crystal; space group; case; expt.; theory; remark; surface energy γ [J/m^2]
B20 NiSi; P213; (110) surface, 9.6 Å film; -; DFT-PBE; -; 0.98
ZnCd2S3 (100) surface; C2, no. 5; thickness t = 12.0 Å; -; PET-OMat-S+D3(BJ) (machine-learned potential); -; 0.59
delta-WN (11-20) surface; -; thickness t = 7.1 Å; -; MACE-MPA-0 (machine-learned potential); -; 2.19
CdLi4P2 (11-20) surface; R-3m, no. 166; thickness t = 10.9 Å; -; PET-MAD-S 1.6 (machine-learned potential); -; 0.58
RuO2 (001) surface; P4_2/mnm, no. 136; thickness t = 4.6 Å; -; DFT-PBE; doubtful: it includes the strain energy of another functional's geometry; 1.97
alpha-PbO2-type SnO2; Pbcn; (100) surface, 9.6 Å film; -; DFT (r2SCAN); doubtful: it includes the strain energy of another functional's geometry; 1.84
NiO2 (110) surface; I4/m, no. 87; thickness t = 20.0 Å; -; DFT-PBEsol; -; 0.78
L12 Ir3V (111) surface; -; thickness t = 6.6 Å; -; PET-MAD-S 1.6 (machine-learned potential); -; 2.87
Hg2K (110) surface; Imma, no. 74; thickness t = 11.2 Å; -; MACE-MPA-0 (machine-learned potential); -; 0.22
ZnCuSe2 (11-20) surface; R3m, no. 160; thickness t = 3.9 Å; -; DFT-PBEsol; -; 0.44
anti-CdCl2-type Cs2O (11-20) surface; R-3m, no. 166; thickness t = 6.2 Å; -; DFT (r2SCAN); -; 0.25
tetragonal MoB (110) surface; -; thickness t = 6.6 Å; -; PET-OMAD-S (machine-learned potential); -; 2.85
GeSiO4; Cmmm; (100) surface, 12.3 Å film; -; DFT (LDA); doubtful: it includes the strain energy of another functional's geometry; 1.50
RuIrCo3; I4mm; (110) surface, 3.7 Å film; -; MACE-MPA-0 (machine-learned potential); -; 2.57
Mo2WNb2 (0001) surface; R-3m, no. 166; thickness t = 9.2 Å; -; PET-OMat-S (machine-learned potential); -; 3.14
ordered ZnSe0.5Te0.5 (11-20) surface; P3m1, no. 156; thickness t = 6.2 Å; -; DFT-PBEsol; -; 0.31
Fe (111) surface; Fm-3m, no. 225; thickness t = 7.9 Å; Fe (Im-3m): mean surface energy 1.95 J/m² (in ultra high vacuum or helium); DFT-PBE; doubtful; 2.79
NbTa2C3 (001) surface; Immm, no. 71; thickness t = 4.8 Å; -; RPBE; doubtful: it includes the strain energy of another functional's geometry; 3.38
NiPtRu2 (110) surface; Pmmm, no. 47; thickness t = 8.7 Å; -; DFT-PBEsol; -; 2.34
HfPtSi2; Pmn21; (100) surface, 6.2 Å film; -; PET-OMAD-S (machine-learned potential); -; 1.33
InB3P2Sb2; R3m; (11-20) surface, 7.4 Å film; -; DFT (r2SCAN); -; 0.66
tetragonal zircon VBiO4 (110) surface; I4_1/amd, no. 141; thickness t = 7.7 Å; -; DFT-PBEsol; -; 0.57
ordered PdGe0.5Si0.5 (010) surface; Pmc2_1, no. 26; thickness t = 6.3 Å; -; DFT-PBE; -; 1.37
FeB-type HfSi; Pnma; (100) surface, 13.6 Å film; -; DFT-PBE; doubtful: it includes the strain energy of another functional's geometry; 2.51